1. Cr(HO2)(H2O)5²⁺ (aq), octahedral, quartet, ligand bound by 1 O, protonated at O; ligand, in any protonation state: peroxide: B3LYP-D4/C-PCM with no outer waters Cr–O(ligand) bond length 1.883 angstrom, shortest bond distance between chromium and an aqua ligand 2.010 angstrom, largest Cr–Ow bond distance 2.064 angstrom